Calculated properties

With r²SCAN, we obtain for GaAlO3 (gallium aluminum oxide) (space group Pna21, #33) a binding energy of a hydrogen-like donor of 35.81 meV, an orbital radius of a hydrogen-like donor of 15.2 Å and a static permittivity that screens a point charge of 13.1.